Relaxed structures from a DFT study of Mg on W's site at the ⟨100⟩ edge dislocation in W (Im-3m)

They can include metastable forms and reference structures, such as a clean host or a free molecule. Learned potentials proposed many of the starting structures, and made any amorphous part.

The defect in the dipole's cell (MgW587), relaxed in PBEsol with the first 382 atoms held:
588
Lattice="33.445 0 0 0.0809 31.2054 2.2307 0 0 8.9226" pbc="T T T"
W 2.45 0.112 2.232
W 15.821 0.064 2.232
W 5.795 0.27 2.232
W 12.425 0.322 2.232
W 9.115 0.389 2.233
W 30.802 2.045 2.232
W 17.658 2.068 2.232
W 0.664 2.185 2.232
W 3.999 2.333 2.232
W 14.274 2.309 2.232
W 7.396 2.539 2.232
W 10.779 2.627 2.232
W 22.636 4.068 2.231
W 25.859 4.076 2.231
W 19.402 4.161 2.232
W 29.096 4.163 2.231
W 16.137 4.323 2.232
W 32.348 4.284 2.231
W 2.171 4.414 2.232
W 12.809 4.541 2.233
W 5.481 4.56 2.232
W 8.957 4.834 2.232
W 21.084 6.326 2.231
W 24.266 6.288 2.231
W 27.449 6.329 2.231
W 17.896 6.437 2.232
W 30.641 6.422 2.231
W 0.392 6.541 2.232
W 14.69 6.59 2.232
W 3.595 6.667 2.232
W 11.393 6.681 2.233
W 6.807 6.814 2.232
W 22.718 8.534 2.231
W 25.854 8.534 2.232
W 19.59 8.608 2.232
W 28.993 8.598 2.231
W 16.487 8.743 2.232
W 32.126 8.707 2.232
W 1.792 8.837 2.232
W 13.454 8.913 2.232
W 4.85 8.987 2.232
W 7.802 9.185 2.233
W 10.563 9.183 2.232
W 21.205 10.814 2.231
W 24.3 10.77 2.231
W 27.401 10.803 2.231
W 18.135 10.932 2.232
W 30.495 10.9 2.231
W 0.12 11.032 2.232
W 15.109 11.109 2.232
W 3.159 11.185 2.232
W 12.132 11.34 2.232
W 6.156 11.366 2.233
W 9.147 11.52 2.232
W 22.769 13.034 2.231
W 25.846 13.027 2.231
W 19.71 13.134 2.232
W 28.918 13.105 2.231
W 31.969 13.237 2.232
W 16.683 13.304 2.232
W 1.557 13.392 2.232
W 13.679 13.516 2.232
W 4.576 13.559 2.232
W 7.603 13.698 2.233
W 10.657 13.694 2.232
W 33.437 15.603 2.232
W 15.21 15.702 2.232
W 3.022 15.76 2.233
W 6.063 15.893 2.233
W 9.124 15.944 2.233
W 12.184 15.875 2.233
W 1.46 17.969 2.232
W 4.512 18.101 2.233
W 13.72 18.072 2.232
W 7.584 18.179 2.233
W 10.661 18.172 2.233
W 2.935 20.306 2.233
W 6.028 20.403 2.233
W 9.13 20.437 2.233
W 12.224 20.392 2.233
W 4.436 22.608 2.233
W 7.576 22.673 2.232
W 10.712 22.672 2.233
W 2.789 24.784 2.233
W 5.981 24.877 2.233
W 9.164 24.918 2.233
W 12.345 24.88 2.233
W 4.334 27.044 2.233
W 7.571 27.131 2.233
W 10.794 27.138 2.233
W 2.628 29.161 2.232
W 5.926 29.295 2.233
W 12.462 29.318 2.232
W 9.198 29.371 2.233
W 0.782 0.036 4.463
W 4.119 0.189 4.463
W 14.101 0.205 4.463
W 7.46 0.346 4.463
W 10.766 0.388 4.463
W 32.454 2.115 4.462
W 15.971 2.182 4.463
W 2.324 2.257 4.463
W 5.684 2.424 4.463
W 12.457 2.529 4.462
W 9.075 2.605 4.463
W 21.022 4.102 4.462
W 27.475 4.113 4.462
W 17.77 4.238 4.462
W 30.719 4.221 4.462
W 0.532 4.348 4.462
W 14.488 4.428 4.463
W 3.808 4.481 4.462
W 7.179 4.674 4.463
W 10.594 4.912 4.462
W 22.674 6.297 4.462
W 25.855 6.3 4.462
W 19.489 6.374 4.462
W 29.042 6.37 4.462
W 16.29 6.512 4.463
W 32.237 6.48 4.462
W 1.988 6.603 4.462
W 5.187 6.731 4.463
W 13.061 6.655 4.463
W 8.479 6.904 4.462
W 24.284 8.525 4.462
W 21.151 8.563 4.462
W 27.423 8.559 4.462
W 30.56 8.65 4.462
W 18.032 8.67 4.462
W 0.24 8.77 4.463
W 14.951 8.826 4.463
W 3.329 8.908 4.463
W 11.968 9.009 4.462
W 6.335 9.067 4.464
W 9.197 9.36 4.463
W 22.75 10.782 4.462
W 25.85 10.777 4.462
W 28.95 10.845 4.462
W 19.666 10.865 4.462
W 16.614 11.014 4.463
W 32.033 10.962 4.462
W 1.644 11.107 4.463
W 13.614 11.212 4.463
W 4.661 11.273 4.463
W 7.637 11.475 4.463
W 10.658 11.481 4.463
W 24.307 13.019 4.462
W 21.236 13.073 4.462
W 27.384 13.057 4.462
W 18.192 13.211 4.462
W 30.446 13.166 4.462
W 0.043 13.313 4.463
W 15.179 13.408 4.463
W 3.068 13.475 4.463
W 6.085 13.639 4.463
W 12.176 13.619 4.463
W 9.13 13.722 4.463
W 31.923 15.524 4.463
W 16.715 15.603 4.463
W 1.507 15.683 4.463
W 4.54 15.831 4.463
W 13.7 15.797 4.463
W 7.59 15.933 4.464
W 10.656 15.926 4.463
W 33.387 17.894 4.463
W 2.984 18.04 4.463
W 15.238 17.995 4.463
W 12.194 18.133 4.463
W 6.046 18.15 4.464
W 9.123 18.187 4.464
W 1.396 20.244 4.463
W 13.764 20.341 4.463
W 4.48 20.361 4.463
W 7.579 20.429 4.463
W 10.68 20.424 4.464
W 2.869 22.557 4.463
W 6.007 22.647 4.463
W 12.279 22.643 4.463
W 9.146 22.681 4.463
W 4.387 24.836 4.464
W 7.574 24.906 4.463
W 10.756 24.91 4.463
W 2.711 26.986 4.463
W 5.955 27.093 4.463
W 9.185 27.148 4.463
W 12.408 27.104 4.463
W 0.975 29.091 4.463
W 4.28 29.231 4.463
W 14.113 29.237 4.463
W 7.566 29.345 4.463
W 10.829 29.363 4.463
W 2.45 0.112 6.693
W 15.821 0.064 6.694
W 5.795 0.27 6.694
W 12.425 0.322 6.694
W 9.115 0.389 6.694
W 30.802 2.045 6.693
W 17.658 2.068 6.693
W 0.664 2.185 6.693
W 3.999 2.333 6.693
W 14.274 2.309 6.694
W 7.396 2.539 6.694
W 10.779 2.627 6.694
W 22.636 4.068 6.693
W 25.859 4.076 6.693
W 19.402 4.161 6.693
W 29.096 4.163 6.693
W 16.137 4.323 6.693
W 32.348 4.284 6.693
W 2.171 4.414 6.693
W 12.809 4.541 6.694
W 5.481 4.56 6.694
W 8.957 4.834 6.694
W 21.084 6.326 6.693
W 24.266 6.288 6.693
W 27.449 6.329 6.693
W 17.896 6.437 6.693
W 30.641 6.422 6.693
W 0.392 6.541 6.693
W 14.69 6.59 6.693
W 3.595 6.667 6.693
W 11.393 6.681 6.694
W 6.807 6.814 6.693
W 22.718 8.534 6.693
W 25.854 8.534 6.693
W 19.59 8.608 6.693
W 28.993 8.598 6.693
W 16.487 8.743 6.693
W 32.126 8.707 6.693
W 1.792 8.837 6.693
W 13.454 8.913 6.693
W 4.85 8.987 6.694
W 7.802 9.185 6.694
W 10.563 9.183 6.694
W 21.205 10.814 6.693
W 24.3 10.77 6.692
W 27.401 10.803 6.693
W 18.135 10.932 6.693
W 30.495 10.9 6.693
W 0.12 11.032 6.693
W 15.109 11.109 6.693
W 3.159 11.185 6.693
W 12.132 11.34 6.693
W 6.156 11.366 6.694
W 9.147 11.52 6.694
W 22.769 13.034 6.693
W 25.846 13.027 6.693
W 19.71 13.134 6.693
W 28.918 13.105 6.693
W 31.969 13.237 6.693
W 16.683 13.304 6.693
W 1.557 13.392 6.693
W 13.679 13.516 6.694
W 4.576 13.559 6.694
W 7.603 13.698 6.694
W 10.657 13.694 6.694
W 33.437 15.603 6.694
W 15.21 15.702 6.693
W 3.022 15.76 6.694
W 6.063 15.893 6.694
W 9.124 15.944 6.694
W 12.184 15.875 6.694
W 1.46 17.969 6.694
W 4.512 18.101 6.694
W 13.72 18.072 6.694
W 7.584 18.179 6.694
W 10.661 18.172 6.694
W 2.935 20.306 6.694
W 6.028 20.403 6.694
W 9.13 20.437 6.694
W 12.224 20.392 6.694
W 4.436 22.608 6.694
W 7.576 22.673 6.694
W 10.712 22.672 6.694
W 2.789 24.784 6.694
W 5.981 24.877 6.694
W 9.164 24.918 6.694
W 12.345 24.88 6.694
W 4.334 27.044 6.694
W 7.571 27.131 6.694
W 10.794 27.138 6.694
W 2.628 29.161 6.694
W 5.926 29.295 6.694
W 12.462 29.318 6.694
W 9.198 29.371 6.694
W 0.782 0.036 8.924
W 4.119 0.189 8.924
W 14.101 0.205 8.925
W 7.46 0.346 8.925
W 10.766 0.388 8.925
W 32.454 2.115 8.924
W 15.971 2.182 8.924
W 2.324 2.257 8.924
W 5.684 2.424 8.925
W 12.457 2.529 8.924
W 9.075 2.605 8.925
W 21.022 4.102 8.924
W 27.475 4.113 8.924
W 17.77 4.238 8.924
W 30.719 4.221 8.924
W 0.532 4.348 8.924
W 14.488 4.428 8.925
W 3.808 4.481 8.924
W 7.179 4.674 8.924
W 10.594 4.912 8.924
W 22.674 6.297 8.924
W 25.855 6.3 8.924
W 19.489 6.374 8.924
W 29.042 6.37 8.923
W 16.29 6.512 8.924
W 32.237 6.48 8.924
W 1.988 6.603 8.924
W 5.187 6.731 8.925
W 13.061 6.655 8.925
W 8.479 6.904 8.924
W 24.284 8.525 8.924
W 21.151 8.563 8.924
W 27.423 8.559 8.924
W 30.56 8.65 8.924
W 18.032 8.67 8.924
W 0.24 8.77 8.924
W 14.951 8.826 8.924
W 3.329 8.908 8.924
W 11.968 9.009 8.924
W 6.335 9.067 8.925
W 9.196 9.36 8.925
W 22.75 10.782 8.924
W 25.85 10.777 8.924
W 28.95 10.845 8.924
W 19.666 10.865 8.924
W 16.614 11.014 8.925
W 32.033 10.962 8.924
W 1.644 11.107 8.925
W 13.614 11.212 8.924
W 4.661 11.273 8.925
W 7.637 11.475 8.925
W 10.658 11.481 8.925
W 24.307 13.019 8.924
W 21.236 13.073 8.924
W 27.384 13.057 8.924
W 18.192 13.211 8.924
W 30.446 13.166 8.924
W 0.043 13.313 8.925
W 15.179 13.408 8.924
W 3.068 13.475 8.924
W 6.085 13.639 8.925
W 12.176 13.619 8.925
W 9.13 13.722 8.925
W 31.923 15.524 8.924
W 16.715 15.603 8.924
W 1.507 15.683 8.924
W 4.54 15.831 8.924
W 13.7 15.797 8.924
W 7.59 15.933 8.924
W 10.656 15.926 8.924
W 33.387 17.894 8.923
W 2.984 18.04 8.924
W 15.238 17.995 8.924
W 12.194 18.133 8.924
W 6.046 18.15 8.924
W 9.123 18.187 8.924
W 1.396 20.244 8.924
W 13.764 20.341 8.924
W 4.48 20.361 8.924
W 7.579 20.429 8.924
W 10.68 20.424 8.924
W 2.869 22.557 8.924
W 6.007 22.647 8.924
W 12.279 22.643 8.924
W 9.146 22.681 8.924
W 4.387 24.836 8.924
W 7.574 24.906 8.924
W 10.756 24.91 8.924
W 2.711 26.986 8.924
W 5.955 27.093 8.924
W 9.185 27.148 8.924
W 12.408 27.104 8.924
W 0.975 29.091 8.924
W 4.28 29.231 8.924
W 14.113 29.237 8.924
W 7.566 29.345 8.924
W 10.829 29.363 8.924
W 24.235 1.845 2.231
W 20.966 1.902 2.232
W 27.506 1.908 2.231
W 21.246 15.329 2.232
W 24.307 15.258 2.231
W 27.37 15.308 2.232
W 30.41 15.445 2.232
W 18.22 15.504 2.232
W 22.774 17.506 2.231
W 25.832 17.497 2.233
W 28.858 17.643 2.232
W 19.753 17.69 2.232
W 31.874 17.815 2.232
W 16.749 17.903 2.232
W 24.294 19.666 2.244
W 27.282 19.832 2.235
W 21.307 19.862 2.23
W 30.274 20.02 2.232
W 18.327 20.096 2.232
W 33.31 20.176 2.232
W 15.297 20.276 2.232
W 22.897 22.015 2.219
W 25.653 22.012 2.244
W 28.585 22.221 2.23
W 19.993 22.287 2.23
W 31.636 22.372 2.232
W 1.302 22.501 2.232
W 16.95 22.464 2.231
W 13.842 22.599 2.232
W 26.611 24.412 2.24
W 29.832 24.54 2.23
W 18.749 24.616 2.229
W 33.035 24.668 2.234
W 15.54 24.77 2.232
W 24.337 26.383 2.211
W 27.931 26.637 2.235
W 20.654 26.664 2.248
W 31.251 26.792 2.232
W 1.079 26.924 2.233
W 17.308 26.883 2.232
W 14.032 27.045 2.232
W 22.626 28.641 2.249
W 25.995 28.654 2.229
W 19.171 28.905 2.233
W 29.413 28.865 2.232
W 32.759 29.021 2.231
W 15.776 29.137 2.232
W 24.311 30.833 2.231
W 20.994 30.917 2.233
W 27.624 30.924 2.228
W 17.605 31.145 2.232
W 30.972 31.091 2.232
W 22.008 24.477 2.272
W 22.603 1.856 4.463
W 25.867 1.861 4.463
W 19.313 1.979 4.46
W 29.148 1.972 4.462
W 24.248 4.063 4.462
W 22.773 15.278 4.462
W 25.841 15.268 4.462
W 19.729 15.409 4.462
W 28.892 15.372 4.462
W 24.303 17.473 4.462
W 21.256 17.584 4.462
W 27.349 17.561 4.462
W 30.365 17.729 4.463
W 18.252 17.799 4.462
W 22.78 19.719 4.463
W 25.802 19.724 4.462
W 28.777 19.929 4.463
W 19.821 19.989 4.462
W 31.787 20.102 4.463
W 16.818 20.193 4.462
W 24.24 21.841 4.463
W 27.093 22.126 4.463
W 21.476 22.172 4.462
W 30.095 22.302 4.463
W 18.486 22.377 4.463
W 33.186 22.439 4.463
W 15.402 22.537 4.463
W 24.904 24.319 4.464
W 20.367 24.528 4.462
W 28.202 24.471 4.462
W 31.427 24.605 4.463
W 1.187 24.728 4.463
W 17.147 24.695 4.462
W 13.944 24.833 4.463
W 22.71 26.384 4.462
W 26.191 26.547 4.463
W 29.598 26.719 4.463
W 18.969 26.779 4.462
W 32.89 26.86 4.463
W 15.668 26.969 4.463
W 24.324 28.616 4.462
W 20.942 28.728 4.463
W 27.723 28.775 4.463
W 31.093 28.946 4.462
W 17.466 29.025 4.462
W 22.657 30.854 4.462
W 25.965 30.86 4.462
W 19.317 31.018 4.462
W 29.301 31.011 4.463
W 32.642 31.168 4.462
W 24.237 1.844 6.692
W 20.965 1.904 6.693
W 27.505 1.909 6.693
W 21.246 15.328 6.692
W 24.307 15.258 6.693
W 27.37 15.308 6.692
W 30.41 15.445 6.693
W 18.22 15.504 6.694
W 22.774 17.506 6.694
W 25.833 17.497 6.692
W 28.859 17.643 6.693
W 19.752 17.69 6.692
W 31.874 17.815 6.692
W 16.748 17.903 6.693
W 24.294 19.666 6.681
W 27.282 19.832 6.689
W 21.307 19.862 6.695
W 30.274 20.02 6.694
W 18.327 20.096 6.693
W 33.31 20.176 6.694
W 15.297 20.276 6.694
W 22.897 22.015 6.706
W 25.652 22.012 6.681
W 28.585 22.221 6.695
W 19.993 22.287 6.695
W 31.637 22.371 6.694
W 1.302 22.501 6.693
W 16.95 22.464 6.694
W 13.842 22.599 6.694
W 26.612 24.412 6.686
W 22.008 24.478 6.651
W 29.832 24.54 6.696
W 18.749 24.616 6.696
W 33.035 24.668 6.692
W 15.54 24.771 6.694
W 24.337 26.384 6.714
W 27.932 26.637 6.69
W 20.653 26.664 6.677
W 31.251 26.793 6.693
W 1.079 26.924 6.693
W 17.308 26.883 6.694
W 14.032 27.045 6.694
W 22.626 28.64 6.676
W 25.995 28.655 6.695
W 19.17 28.905 6.691
W 29.413 28.864 6.693
W 32.759 29.021 6.694
W 15.776 29.137 6.694
W 24.311 30.833 6.693
W 20.994 30.918 6.691
W 27.624 30.924 6.696
W 17.605 31.145 6.692
W 30.972 31.091 6.693
W 22.603 1.856 8.922
W 25.867 1.861 8.923
W 19.313 1.979 8.925
W 29.148 1.971 8.924
W 24.248 4.063 8.923
W 22.772 15.274 8.924
W 25.842 15.265 8.923
W 19.729 15.408 8.924
W 28.893 15.371 8.923
W 24.302 17.47 8.923
W 21.253 17.579 8.923
W 27.353 17.553 8.923
W 30.365 17.732 8.924
W 18.252 17.8 8.924
W 22.781 19.71 8.924
W 25.811 19.694 8.924
W 28.77 19.936 8.924
W 19.826 19.994 8.924
W 31.786 20.101 8.924
W 16.819 20.194 8.924
W 24.298 21.725 8.924
W 27.086 22.149 8.924
W 21.502 22.194 8.924
W 30.101 22.296 8.924
W 18.492 22.377 8.924
W 33.188 22.439 8.924
W 15.403 22.539 8.924
Mg 24.297 24.363 8.923
W 20.385 24.535 8.924
W 28.23 24.477 8.924
W 31.431 24.604 8.924
W 1.19 24.728 8.924
W 17.154 24.697 8.924
W 13.944 24.834 8.924
W 22.467 26.516 8.924
W 26.185 26.489 8.923
W 29.605 26.723 8.924
W 18.981 26.782 8.924
W 32.891 26.859 8.924
W 15.669 26.969 8.924
W 24.307 28.61 8.924
W 20.914 28.758 8.923
W 27.702 28.751 8.924
W 31.093 28.948 8.924
W 17.468 29.025 8.924
W 22.658 30.847 8.923
W 25.961 30.852 8.924
W 19.309 31.026 8.924
W 29.298 31.007 8.924
W 32.642 31.168 8.924
